We ran CCSD(T) with measured sublimation enthalpies on the reaction Ru(C6H6)(chd)(g) → Ru(s) + 5/3 C6H6(g) + C2H4(g) (chd: 1,3-cyclohexadiene) and found that its reaction enthalpy at 298 K is -0.59 eV.